| crystal | space group | functional | result | expt. |
|---|---|---|---|---|
| orthorhombic Ni2Si | - | DFT (r2SCAN) | D_calc 7.56 g cm⁻³; decomposition energy ΔE_d (compound minus competing phases) -44 meV per atom; cohesive energy of the solid 5.19 eV/atom; D(E_F) 0.47 per eV per atom | density 7.21 g/cm³ (290 K) |
| Ba2BiAlO6 | R-3m, no. 166 | DFT (r2SCAN) | D_calc 7.07 g cm⁻³; cohesive energy of the solid 5.12 eV/atom | - |
| Ca3Pd | Pnma, no. 62 | DFT (r2SCAN) | D_calc 2.99 g cm⁻³; decomposition energy ΔE_d (compound minus competing phases) 0 meV per atom; cohesive energy of the solid 3.01 eV/atom; D(E_F) 0.59 per eV per atom | - |
| BeAlAsTe | P6_3mc, no. 186 | DFT (r2SCAN) | D_calc 4.34 g cm⁻³; decomposition energy ΔE_d (compound minus competing phases) 19 meV per atom | - |